r2SCAN+rVV10 predicts that MgO(100) [Fm-3m] on a KTbS2(10-14) [R-3m] substrate has an ideal work of separation (W_sep) of 0.358 J/m², a closest atomic contact across the interface of 2.84 Å and an interface dipole barrier of 0.298 eV.
r2SCAN+rVV10 gives Rb2HgO2(001) [I4/mmm] on a RuS2(100) [Pa-3] substrate an ideal work of separation (W_sep) of 0.296 J/m², a closest atomic contact across the interface of 3.40 Å and an interface dipole barrier of -1.59 eV.
r2SCAN+rVV10 gives Co2MnSi(110) [Fm-3m] on a La3TaO7(001) [Cmcm] substrate (remark: this method failed a lab check: work of separation) an ideal work of separation (W_sep) of 1.38 J/m².
r2SCAN+rVV10 gives W5Si3(100) [I4/mcm] on an AlN(10-10) [P6_3mc] substrate (remark: this method failed a lab check: work of separation) an ideal work of separation (W_sep) of 1.90 J/m².
r2SCAN+rVV10 predicts that MgO(100) [Fm-3m] on a KSmS2(10-14) [R-3m] substrate has an ideal work of separation (W_sep) of 0.371 J/m², a closest atomic contact across the interface of 2.82 Å and an interface dipole barrier of 0.0104 eV.
r2SCAN+rVV10 predicts that TbHg(111) [Pm-3m] on a GaGeTe(0001) [R-3m] substrate (remark: this method failed a lab check: work of separation) has an ideal work of separation (W_sep) of 1.15 J/m².
r2SCAN+rVV10 gives Rh(100) [Fm-3m] on an InGaAs2(001) [P-4m2] [zincblende (100)] substrate (remark: this method failed a lab check: work of separation) an ideal work of separation (W_sep) of 3.06 J/m².
r2SCAN+rVV10 gives Mg2Si(110) [Fm-3m] on a GaSb(110) [F-43m] substrate an ideal work of separation (W_sep) of 1.47 J/m², a closest atomic contact across the interface of 2.49 Å and an interface dipole barrier of -0.618 eV.
r2SCAN+rVV10 gives KMgF3(100) [Pm-3m] on a BaZnOS(010) [Cmcm] substrate an ideal work of separation (W_sep) of 0.469 J/m², a closest atomic contact across the interface of 2.59 Å and an interface dipole barrier of -0.191 eV.
r2SCAN+rVV10 gives SrTiO3(100) [Pm-3m] on a Bi2TeO6(010) [Cmce] substrate an ideal work of separation (W_sep) of 1.69 J/m², a closest atomic contact across the interface of 2.00 Å and an interface dipole barrier of -0.835 eV.
r2SCAN+rVV10 predicts that Fm-3m Au(111) on P-3m1 SrMg2N2(0001) (remark: this method failed a lab check: work of separation) has an ideal work of separation (W_sep) of 1.46 J/m².
r2SCAN+rVV10 gives ZnS(110) [F-43m] on an AgTcO4(001) [I4_1/a] substrate, lattice match 2 an ideal work of separation (W_sep) of 0.569 J/m², a closest atomic contact across the interface of 2.10 Å and an interface dipole barrier of -0.0381 eV.